{"formula": "amorphous Ta₄₀W₃₅Si₂₅ with one Ta atom replaced by Ir", "case": "arithmetic mean over sites", "xc": "RPBE on r²SCAN geometries", "remark": "not checked against measurements; a learned potential made the glass; only 2 sites gave a value; sites were chosen for an easy hop of the host's atom", "binding energy with an adjacent tantalum vacancy, positive when binding is favorable [eV]": -0.06, "barrier to jump into a neighbouring Ta vacancy [eV]": 0.91, "excess activation energy of vacancy-mediated hopping over Ta's own (hop barrier difference less vacancy binding) [eV]": 0.13}
{"formula": "CH₃CCl₂⁻ formation by electron attachment to gas-phase CH₃CCl₃ with loss of a neutral chlorine atom", "case": "parent molecule: 1,1,1-trichloroethane", "xc": "PBE0-D3(BJ)//ωB97X-D3(BJ)", "remark": "not checked against measurements", "thermodynamic threshold energy at 0 K [eV]": 1.96}
{"formula": "Ti", "sg": "#194", "case": "N hopping between interstitial positions", "xc": "RPBE on rescaled r²SCAN geometries", "remark": "the same calculation in r2SCAN missed its lab check on diffusivities", "diffusion barrier along [001] without ZPE correction [eV]": 2.28, "diffusion barrier along [001] with r2SCAN zero-point correction [eV]": 2.25}
{"formula": "P42/nmc-phase ZrO₂ (tetragonal)", "case": "on a (101) polar-phase template at -2% epitaxial strain, each phase in its own minimum-energy orientation", "xc": "r2SCAN meta-GGA", "remark": "not checked against measurements", "pseudocubic lattice parameter, shortest axis [Å]": 4.970, "intermediate axis length of the pseudocubic unit cell [Å]": 5.119, "longest pseudocubic lattice constant [Å]": 5.243}
{"formula": "amorphous InGaZnO_x (In/Ga/Zn molar ratio 2/1/1)", "case": "O atom (of a hydroxyl; neighbours Ga at 1.89 Å (which has 4 O), Zn at 2.04 Å (5 O); H at 1.005 Å; 1.0 Å from the defect) at interstitial H (charge +1; as a hydroxyl; nearest metals Zn at 2.3 Å, Ga at 2.4 Å, Zn at 2.9 Å, Zn at 3.0 Å and In at 3.0 Å)", "xc": "r2SCAN meta-GGA", "remark": "such values missed their lab check; a learned potential made the glass; the structure isn't a minimum in HSE06; the sign means little, as η is near 1", "¹⁷O quadrupolar coupling constant C_Q [MHz]": -4.20, "ηQ": 0.92}
{"formula": "Hf₀.₅Zr₀.₅O₂ (polar orthorhombic, No. 29) doped with V on 12.5% of cation sites and N on 6.25% of anion sites", "case": "fully relaxed, single Hf₁₄Zr₁₄V₄O₆₀N₄ SQS", "xc": "r²SCAN+rVV10", "calculated density [g/cm3]": 7.729, "effective polar vibrational mode frequency [cm-1]": 284}
{"formula": "m-HfO₂", "case": "C_O-F_O complex, charge +2, spin 1/2, on the O site with 3 Hf at a mean 2.08 Å and the O site with 3 Hf at a mean 2.08 Å, about C1 symmetry, nucleus: O with 4 Hf at 2.09 to 2.23 Å, 2.68 Å from the atom with the most spin", "xc": "DD-PBE0 on HSE06 geometries", "isotropic ¹⁷O hyperfine constant A_iso [MHz]": -5.63, "uniaxial hyperfine constant b of the oxygen-17 nucleus (A∥ = a + 2b) [MHz]": -2.12, "nuclear quadrupole coupling constant of ¹⁷O [MHz]": -0.91, "spin-up minus spin-down electron count in the atom's Voronoi cell [electrons]": 0.015}
{"formula": "CoSi₂ film grown by thermal ALD from sequential Co(CO)₃(NO) and SiH₂Cl₂ exposures, in that order, on Si-terminated CoSi₂(111)", "case": "doses: 10 Pa for 2 s then 100 Pa for 10 s, with 5 s purges", "xc": "a mean-field microkinetic model on rev-vdW-DF2 (worse than guessing on published processes)", "remark": "this model missed its lab check; the model has no sink for the precursor's carbon, so any that stays limits growth; saturation is unsure, as dense layers rebuild the surface; no growth of CoSi2, with solid SiO2 favoured; that may be false, as this functional puts deposition too far uphill", "net Co loading per cycle at T = 100 °C [atoms/nm²]": 0.00, "net Si loading per cycle at T = 100 °C [atoms/nm²]": 0.00}
{"formula": "a-SiO₂ (4.1 OH/nm²)", "case": "reaction BuCCH → C6H10(HO)* (in which the surface's Si-O bond parts, with what it took from the surface in brackets; BuCCH = 1-hexyne), A = 1.45 nm² per cell", "xc": "r²SCAN+rVV10", "remark": "one patch of a glass that a learned potential made; the slab has a lower form", "transition-state Bader charge of the reacting Si atom [e]": 3.29, "transition-state Bader charge of the reacting O atom [e]": -1.33}
{"formula": "InGaZnO₄ in the amorphous phase", "case": "Ga atom (bonded to 4 O at 1.82 to 1.85 Å), quenched, defect-free, sample ID 6", "xc": "r²SCAN with semicore states", "remark": "such values missed their lab check; a learned potential made the glass", "⁷¹Ga quadrupole coupling constant (C_Q) [MHz]": 9.8}
{"formula": "molybdenum silicide (Mo₃Si)", "sg": "#223", "case": "point defect Ge_Mo", "xc": "r²SCAN + defect scattering theory", "remark": "not checked against measurements", "residual resistivity per atomic percent in the dilute limit [μΩ cm per at.%]": 16.5}
{"formula": "3C-SiC crystal (F-43m) with 3.0×10²¹ aluminum atoms per cubic centimeter incorporated on 6.25% of its carbon sites", "case": "periodically repeated neutral dopants, lattice constants fixed at the undoped r2SCAN values, no SOC", "xc": "HSE06 on r²SCAN geometries", "remark": "not checked against measurements", "change in CBM energy due to doping, with the host atom cores as reference [eV]": 0.027, "remaining spectral weight at the bottom of the conduction band [%]": 93, "percentage contribution of aluminum to the conduction band minimum (CBM) [%]": 4.8, "exchange splitting of the conduction band minimum (minority minus majority spin) [eV]": 0.038}
{"formula": "gas-phase CoBr(CO)₂ fragmentation yielding CoBr(CO) and CO", "xc": "PBE0-D3(BJ)//ωB97X-D3(BJ)", "remark": "not checked against measurements", "bond dissociation energy (BDE) at 0 K [eV]": 1.02}
{"formula": "gaseous SnH2(py)", "case": "name: dihydrido(pyridine)tin", "xc": "ωB97X-D3(BJ)", "Hirshfeld charge on Sn [e]": 0.04, "Hirshfeld charge per terminal H on the central Sn atom [e]": -0.16, "Hirshfeld charge on the pyridine ligand [e]": 0.28}
{"formula": "TaN", "sg": "P-6m2", "case": "WC-type structure, in shear on (10-10) along [-12-10], other stresses relaxed", "xc": "RPBE", "remark": "the same calculation in r2SCAN missed its lab check", "ideal shear strength τ_max (first peak of true stress vs. strain) [GPa]": 40.4}
{"formula": "aluminum nitride (AlN)", "case": "Hᵢ-Hᵢ complex, charge -1, spin 1/2, about C3v symmetry, nucleus: Al with 4 N at 1.87 to 1.90 Å and 1 H at 2.00 Å, 2.0 Å from the atom with the most spin, mean of 3 alike", "xc": "HSE06 hybrid DFT", "remark": "this charge is never the stable one", "²⁷Al nuclear quadrupole coupling constant (NQCC) [MHz]": -1.12, "quadrupolar asymmetry parameter ηQ": 0.40, "spin-up minus spin-down electron count in the atom's Voronoi cell [electrons]": 0.002, "site-projected net spin of s character (PAW sphere) [electrons]": -0.001, "l = 1 component of the spin population in the atom's PAW sphere [electrons]": -0.003, "d-projected spin magnetization within the atom's PAW sphere [electrons]": 0.005}
{"formula": "titanium silicide (TiSi₂)", "sg": "#70", "case": "C54 structure, axes b < a < c, in biaxial tension in (001), equal strains in the plane, free along its normal", "xc": "r2SCAN meta-GGA", "lowest phonon frequency at 14% biaxial strain (small-supercell wavevectors, translational modes excluded, negative if imaginary) [THz]": 1.46}
{"formula": "Si(nPr)(OMe)3 adsorbed on bare β-Mo2N(001)", "case": "coverage 0.69 × 10¹⁴ cm⁻², molecular state", "xc": "r²SCAN+rVV10", "remark": "this method missed its lab check; the surface is metastable, as it has a lower form", "adsorption energy, negative when adsorption is favourable [eV]": -2.51}
{"formula": "gas-phase reaction Si(CH3)3(OCH3) + Si(OH)(NH2)3 → Si(CH3)3(OSi(NH2)3) + CH3OH", "case": "second reactant: a molecular model of a silanol on nitride; surface modeled: silicon nitride", "xc": "ωB97M-V//ωB97X-D3(BJ)", "remark": "not checked against measurements", "ΔrH(298 K) [kJ/mol]": -19.2, "ΔG_rxn (100 °C, 1 bar) [kJ/mol]": -11.7, "ΔG_rxn (200 °C, 1 bar) [kJ/mol]": -9.2, "ΔG_rxn (300 °C, 1 bar) [kJ/mol]": -6.5, "ΔG_rxn (400 °C, 1 bar) [kJ/mol]": -3.8}
{"formula": "gaseous RhCp⁺", "case": "cation of: (cyclopentadienyl)rhodium", "xc": "ωB97M-V//ωB97X-D3(BJ)", "lowest-energy spin multiplicity": 2}
{"formula": "gallium arsenide (GaAs)", "case": "V_Ga-Hᵢ complex, charge 0, spin 1, about Cs symmetry, nucleus: As with 4 Ga at 2.45 to 2.48 Å, 4.08 Å from the atom with the most spin, mean of 2 alike", "xc": "r²SCAN on HSE06 geometries", "remark": "the ground state is unsure; the isotropic part lacks core polarization; in a test radical the isotropic part was over 25% off the all-electron value", "isotropic part of the ⁷⁵As hyperfine interaction [MHz]": 14.3, "⁷⁵As anisotropic HFCC (A∥ − A_iso)/2 [MHz]": 8.64}
{"formula": "isolated neutral B–Na atom pair", "case": "lowest-energy state found, μ > 0 for Na(δ+) polarity", "xc": "scalar-relativistic r²SCAN", "μ(R = 2 Å) [D]": 5.11, "μ(R = 2.2 Å) [D]": 5.56}
{"formula": "tungsten silicide (WSi₂)", "sg": "#139", "case": "Pt diffusing by the vacancy mechanism, W-site substitutional–vacancy pair, vacancy also on the W site", "xc": "optB86b-vdW on r²SCAN geometries", "remark": "not checked against measurements; may not be converged with the cell's size", "binding energy of the solute–vacancy pair (positive values mean binding) [eV]": 0.40}
{"formula": "the a fault with a vector of about [0.34 -0.32 0.29], which began as the antiphase boundary on (1 2 1) with displacement vector 1/2[1 -1 1] in CsCl-type IrAl", "xc": "r2SCAN meta-GGA", "remark": "not checked against measurements; it slid to another displacement vector as it relaxed", "APB energy [J/m²]": 1.132}